Calculated properties

A complex of substitutional C on the O site and substitutional N on the O site in monoclinic ZrO₂ (P2₁/c, monoclinic) (charge 0, spin 1/2, on the O site with 4 Zr at a mean 2.21 Å and the O site with 3 Zr at a mean 2.09 Å, about C1 symmetry, nucleus: N with 1 C at 1.41 Å and 3 Zr at 2.11 to 2.56 Å, part of the defect and with the most spin) was studied in HSE06 (remark: this charge is never the stable one), where its site-projected net spin of p character (PAW sphere) equals 0.230 electrons.

adsorbed NH₂NH on Ru(0001) with preadsorbed C₂H₅ at 5.9 per nm² (surface cell area 1.02 nm²) was studied in rev-vdW-DF2, where its adsorbate net charge from Bader charge analysis equals -0.30 e, its adsorbate-induced work function change equals -0.15 eV and its maximum harmonic vibrational wavenumber of the adsorbate equals 3352 cm⁻¹.

Within HSE06 on r²SCAN geometries, an O atom (bonded to 1 Ga and 2 Zn; 1.67 Å from the defect) at interstitial H (charge -1; as a hydroxyl; nearest metals Zn at 2.3 Å, Zn at 2.4 Å, In at 2.5 Å, Zn at 2.7 Å and Ga at 2.8 Å) in amorphous mixed oxide of indium, gallium and zinc in the atomic proportions 5:1:3 (remark: such values missed their lab check; a learned potential made the glass; the structure isn't a minimum in HSE06; it may ionize in a larger cell; metals trap two of the electrons, and in HSE06 such forms are almost never as stable as charge +1; includes a lasting rearrangement of the glass) is found to have a ¹⁷O NMR quadrupolar coupling parameter C_Q of 3.83 MHz.

Within RPBE//rev-vdW-DF2, CH₃OH(ads) → CH₃(ads) + OH(ads) on EtCp-precovered Rh(211) (1.7 (EtCp) per nm²) (surface cell area 1.78 nm²) (remark: a lower path, on which other bonds change too, may exist; the clean surface's cell may differ in width) is found to have a transition-state destabilization relative to the clean surface, both energies referenced to the gas (positive = less stable) of 0.29 eV.

Zr-doped 2H-MoS₂ (P63/mmc, 12.5% of Mo sites substituted, 2.3×10²¹ cm⁻³) (neutral dopants periodically arranged in the layered bulk, cell fixed to the undoped r2SCAN+rVV10 one, spin-orbit interaction omitted) was studied in TASK on r²SCAN+rVV10 geometries (remark: not checked against measurements), where its E_VBM − E_F (pristine host, rigid bands, equal hole concentration) equals 0.917 eV and its density of states at the Fermi energy for a rigid-band model of the pristine host with equal hole density equals 1.7e+22 per eV per cm³.

Within r²SCAN+rVV10//rev-vdW-DF2, the elementary step CH₃CC* + * → CH₂CC* + H* on NiAl(100) with Al termination (remark: not checked against measurements) is found to have a reaction energy relative to isolated adsorbed species, without coadsorbate interactions of -0.38 eV.

Within r²SCAN ΔSCF on HSE06 geometries, an O atom (bonded to 1 Ga at 1.97 Å and 2 Hf at 2.09 to 2.16 Å; 2.5 Å from the defect's centre; 0.6 Å into the amorphous HfO2 from the interface) at an O vacancy (charge 0; 0.5 Å into the amorphous In3GaZn2O8 from the interface) in a stack of amorphous In₃GaZn₂O₈ with an amorphous HfO₂ overlayer (remark: atoms' shifts narrowly missed their lab check; one small model of the interface) is found to have an O 1s binding energy shift with respect to the same atom without the defect of -0.19 eV.

A Mg interstitial in sphalerite (ZnS) (using elemental reference phases for the atomic chemical potentials) was studied in r²SCAN with HSE06 band edges (remark: a lower state may be missing; not checked against measurements), where its defect formation energy at mid-gap equals 0.76 eV and its ground-state defect charge for E_F − E_V = E_g/2 equals 2 e.

Within RPBE//r²SCAN+rVV10, the etch step (*Ge)2(*GeH)SiH + HCl(g) → (*Ge)(*GeH)SiHCl + *GeH (HCl breaking the Si-Ge back bond) on Si₀.₅Ge₀.₅(100)(2×1) with two H per dimer (one on each atom) (Si center, neighbors before reaction H (1.49 Å), Ge (2.38 Å), Ge (2.39 Å) and Ge (2.45 Å), scission of the 2.38 Å bond, 1.22 nm² cell) (remark: not checked against measurements; one random arrangement of the alloy) is found to have a reactant adsorption energy (negative if bound) of 0.14 eV, an energy of the product state with respect to the non-interacting reactants of 0.42 eV and an E(product) − E(separated reactants) at the best site found of 0.22 eV.

Within LAK + Boltzmann transport with a constant relaxation time, Nb₇B₄C₄ (Immm, orthorhombic) (r2SCAN-relaxed structure, a < b < c) (remark: the same calculation in r2SCAN missed its lab check on Hall coefficients for a constant mean free path; so anisotropic that a polycrystal's value can lie far from the mean) is found to have a low-field Hall coefficient R_0 for H ∥ a at T = 295 K of -5.91 ×10⁻¹⁰ m³/C, an ordinary R_H at 295 K (H ∥ b, low-field limit, negative if electron-like) of -6.10 ×10⁻¹⁰ m³/C, an initial slope dρ_H/dB of the ordinary Hall resistivity at 295 K for B ∥ c (negative if electron-like) of -4.35 ×10⁻¹⁰ m³/C and an ordinary R_H at 295 K (low-field limit, directional average, negative if electron-like) of -5.45 ×10⁻¹⁰ m³/C.

Within LC-ωPBE-D3(BJ)/SMD//B3LYP-D4, the aqueous cleavage of the Si-H bond of SiH(NH2)2-H (a cluster model of hydrogen-rich nitride or polysilazane) by water (alternative associative route rather than the lowest found, in neat water with 3 additional explicit waters) (remark: this method missed its lab check) is found to have a Gibbs free energy of activation ΔG‡ at 25 °C for the greatest climb from the reactants or any previously reached minimum of 83.0 kJ/mol.

Within LAK on r²SCAN geometries, an In atom (bonded to 5 O; 3.58 Å from the defect) at two interstitial H from a split H2 (charge 0; as one H on metal and a hydroxyl; the metals nearest to either H are Zn at 1.7 Å, Zn at 1.8 Å, In at 2.7 Å, Zn at 2.7 Å and Zn at 2.7 Å) in amorphous mixed oxide of indium, gallium and zinc in the atomic proportions 5:1:6 (remark: such values missed their lab check, which had only other elements; a learned potential made the glass) is found to have a QCC C_Q for In-115 of -126 MHz.

A complex of substitutional Sn and a N interstitial in Si (spin magnetic moments of 1 and 0 μB in charge states 0 and -1, respectively, metastable in charge state 0) was studied in HSE06 (remark: such values missed their lab check), where its relaxation energy in charge state 0, from the equilibrium geometry of charge state -1 equals 0.24 eV, its S_HR in charge state 0, from the geometry of charge state -1 equals 13, its effective phonon energy at charge 0, 0/-1 configuration coordinate equals 18 meV, its relaxation energy in charge state -1, from the equilibrium geometry of charge state 0 equals 0.19 eV, its S_HR in charge state -1, from the geometry of charge state 0 equals 9.6 and its effective phonon energy at charge -1, 0/-1 configuration coordinate equals 20 meV.

Within HSE06 ΔSCF on r²SCAN+rVV10 geometries, a surface Zn atom (bonded to 4 O; 1.3 Å below the adsorbate-free surface's top heavy atom) beside the adsorbed product of the step OH* + H2O2 → OOH* + H2O on hydroxylated wurtzite ZnO(0001) surface with 5.6 OH per nm² in bridge sites (areal coverage of 0.92 per square nanometer) (remark: the slab has an unscreened polarization field; the slab's own field lowers the top's lines by roughly 0.2 eV against the substrate's; its calibration, in a metal, may not carry over; the product may have lower forms) is found to have a Zn 2p3/2 core ionization energy (relative to the vacuum level of the surface with no adsorbate, calibrated using one experimental peak) of 1024.84 eV.

Within r²SCAN+rVV10//rev-vdW-DF2, the reaction IrCp(CO)2* + O* → Ir(cyclo[CCHCHCHCH])(CO)2* + OH* on Ir(211) precovered with 7.7 O per nm² (1.82 nm² cell) (remark: the same calculation in rev-vdW-DF2 missed its lab check on clean surfaces' barriers; an adsorbed state may be short-lived) is found to have an E_a relative to separately adsorbed reactants of 1.24 eV.

An ordered alloy with Sn on 1 of 8 Al sites in AlN (P6₃mc, hexagonal) (wurtzite structure, neutral Al₇SnN₈ supercell, space group Cm, uniaxial tension along [0001], all other stress components relaxed) was studied in PBEsol (remark: not checked against measurements; may be of another magnetic state; the cell distorts with no load, and only one orientation of that was followed; earlier instabilities weren't tested), where its ideal tensile strength (first maximum of the true stress) equals 29.8 GPa, its engineering tensile strain at peak stress equals 12.5 % and its relative change in theoretical tensile strength σ_th vs. the pure host equals -27.6 %.

Within RPBE on r²SCAN geometries, an extra Zr atom in amorphous Ni55W45 (relaxed from the largest voids, mean over sites) (remark: not checked against measurements; a learned potential made the glass) is found to have a formation energy in the Zr-rich limit (bulk Zr reference) of -0.22 eV.

Substitutional Sb on the Mg site in ordered Mg₀.₇₅Cd₀.₂₅Te (P4̄3m, cubic) (alloy with ordered site occupancies) was studied in DD-RSH-CAM (remark: spin-orbit coupling matters here, and is left out), where its (+2/+1) defect level above the top of the valence band equals 0.60 eV, its (+2/+1) defect level below the bottom of the conduction band equals 2.75 eV, its (+1/0) defect level above the top of the valence band equals 2.02 eV, its (+1/0) defect level below the bottom of the conduction band equals 1.34 eV, its (0/-1) defect level above the top of the valence band equals 2.51 eV and its (0/-1) defect level below the bottom of the conduction band equals 0.84 eV.

Within harmonic transition-state theory on r²SCAN+rVV10//rev-vdW-DF2, the reaction RuF5* + H* → RuF4* + HF* on Ru/Si-terminated CsCl-type RuSi(110) precovered with 10.3 H per nm² (surface cell area 0.97 nm²) (remark: the same calculation in rev-vdW-DF2 missed its lab check on clean surfaces' barriers; the layer rearranges into a higher form than its reference, and a lower one may exist; it may split as it lands; an adsorbed state may be short-lived; the barrier may be far too high, as the path may not begin at the reactant's lowest pose; the surface itself rearranges; a lower path, on which other bonds change too, may exist; may be too fast, as any rise to the separated fragments isn't counted) is found to have a log10(k_f/s⁻¹) at 200 °C, per site at unit coverages of -16.4, a log10(k_f/s⁻¹) at 300 °C, per site at unit coverages of -11.4 and a log10(k_f/s⁻¹) at 400 °C, per site at unit coverages of -8.0.

Mo on Si's site at the Si core of the 90° Shockley partial in SiC (F4̄3m, cubic) (Burgers vector 1/6⟨112⟩, line along ⟨110⟩, glide plane (111), core structure: glide set, with the double-period reconstruction, one defect per 12.3 Å of line) was studied in HSE06 on r²SCAN geometries (remark: the same calculation in r2SCAN missed its lab check in Si), where its E_b to the dislocation (E_b > 0 attractive), E_F − E_VBM = 0.64 eV equals 0.96 eV and its E_b to the dislocation (E_b > 0 attractive), E_F − E_VBM = 2.23 eV equals 1.07 eV.

Within rev-vdW-DF2, chd adsorbed on Mo(110) precovered with 2.9 (CH3)3CN per nm² (1.75 nm² cell, chd: 1,3-cyclohexadiene) is found to have an adsorbate net charge from Bader charge analysis of -1.07 e, an adsorbate-induced work function change of -0.25 eV and a maximum harmonic vibrational wavenumber of the adsorbate of 2905 cm⁻¹.

Within r²SCAN, an In atom (neighbours O at 2.09, 2.12, 2.15, 2.18, 2.32 and 2.36 Å; nearest metal In at 2.99 Å; 4.01 Å from the defect) at an O vacancy with one H 3.0 Å away (charge 0; as H on metal; the missing O was bonded to 2 In, 1 Ga and 1 Zn; the metals nearest to the vacant site are In at 1.9 Å, In at 2.0 Å, In at 2.6 Å, In at 2.9 Å and In at 3.4 Å) in amorphous mixed oxide of indium, gallium and zinc in the atomic proportions 2:3:1 (remark: not checked against measurements; a learned potential made the glass; the structure isn't a minimum in HSE06; this method's Ga and In couplings were 30 to 70% too small in two measured radicals; the isotropic part lacks core polarization; this form is never the stable one in HSE06) is found to have an A_iso(¹¹⁵In) of 66.9 MHz, a smallest-magnitude principal value of the ¹¹⁵In hyperfine tensor of 66.2 MHz, a ¹¹⁵In A-tensor principal value (middle by absolute value) of 66.6 MHz and a ¹¹⁵In hyperfine coupling tensor principal component (largest in magnitude) of 67.9 MHz.

A Ga atom (bonded to 5 O; to 6 O without the defect; 2.64 Å from the defect) at interstitial H (charge +1; as a hydroxyl; nearest metals Ga at 2.3 Å, Ga at 2.6 Å, Ga at 2.7 Å, Ga at 2.7 Å and Ga at 2.9 Å) in Ga₂O₃ in the amorphous state was studied in r²SCAN (remark: not checked against measurements; a learned potential made the glass; without the cell's charged background, about 0.2 eV higher per unit of positive charge; with the core hole its sign may differ), where its initial-state Ga 1s core-level shift (CLS) from the mean Ga binding energy in the defect-free film equals 0.17 eV and its initial-state gallium 1s core-electron binding energy minus that of the same atom without the defect equals 0.35 eV.

Within r²SCAN, an In atom (bonded to 5 O; 3.82 Å from the defect) at an O vacancy holding one H (charge +1; as H on metal; the missing O was bonded to 4 In; nearest metals In at 2.1 Å, In at 2.2 Å, In at 2.3 Å, In at 2.8 Å and In at 3.8 Å) in amorphous In-Ga-Zn oxide (In:Ga:Zn = 4:1:1) (remark: not checked against measurements; a learned potential made the glass; without the cell's charged background, about 0.2 eV higher per unit of positive charge; with the core hole its sign may differ) is found to have an initial-state In 1s core-level shift (CLS) from the mean In binding energy in the defect-free film of -0.13 eV and an initial-state indium 1s core-electron binding energy minus that of the same atom without the defect of 0.03 eV.